DFT results

WC gives ordered SrTe0.5Se0.5 in P4/mmm, tetragonal a volume of 33.1 Å^3/atom. PET-OMat-S (machine-learned potential) predicts that TiGaSb in Fdd2, orthorhombic has a volume of 18.8 Å^3/atom. PET-OMAD-S (machine-learned potential) predicts that Sc2InN3 in I4/mmm has a volume of 11.6 Å^3/atom. MACE-MPA-0+D3(BJ) (machine-learned potential) predicts that BaTeS2 in P-421m, tetragonal has a volume of 27.0 Å^3/atom.